Simulation summary

a-InGaZnO4 cooled at a rate of 270 × 10¹² K/s, In atom (bonded to 6 O; 3.85 Å from the defect) at an O vacancy holding one H (charge +1; as H on metal; the missing O was bonded to 1 In and 3 Zn; nearest metals Zn at 1.9 Å, Zn at 2.3 Å, In at 2.6 Å, Zn at 2.9 Å and Ga at 3.2 Å) by r2SCAN meta-GGA (remark: such values missed their lab check, which had only other elements; a learned potential made the glass; includes a lasting rearrangement of the glass) => ¹¹⁵In quadrupolar coupling constant C_Q 253 MHz, η (EFG) 0.46